crystal & symmetry & method & lowest optical phonon at the zone centre (negative if imaginary) [cm⁻¹] \\
\hline
Au4Ag7Sb & C2/m & PET-OMAD-S (machine-learned potential) & 40.47 \\
NbAu$_{4}$ & I4/mmm, no. 139 & PET-OMat-S (machine-learned potential) & 43.05 \\
La$_{4}$YCu$_{5}$ & P4/mmm, no. 123 & PBEsol & 31.08 \\
Ti$_{2}$GeO$_{6}$ & P4$_{2}$/mnm, no. 136 & rigid-ion Morse (force field) & 168.8 \\
Hg$_{2}$ZnSTe$_{2}$ & P3m1, no. 156 & PET-MAD-S 1.6 (machine-learned potential) & 17.91 \\
ordered In$_{0.2}$Ga$_{0.8}$As$_{0.6}$Sb$_{0.4}$ & R3m, no. 160 & PET-OMAD-S (machine-learned potential) & 32.96 \\
RbLiGeF$_{6}$ & P312, no. 149 & LDA & 75.09 \\
RaMg2S3 & Immm & PBEsol & 71.38 \\
LaAu$_{2}$ZnGa$_{2}$ & P$\bar{3}$m1, no. 164 & PET-MAD-S 1.6 (machine-learned potential) & 39.88 \\
Mn$_{2}$SSe$_{2}$ & R$\bar{3}$m, no. 166 & rVV10 & 61.60 \\
PdAu$_{8}$ & I4/mmm, no. 139 & PET-MAD-S 1.6 (machine-learned potential) & 66.13 \\
ordered Sn$_{1.5}$Ge$_{2.5}$C & Imm2, no. 44 & PET-OMAD-S (machine-learned potential) & 29.54 \\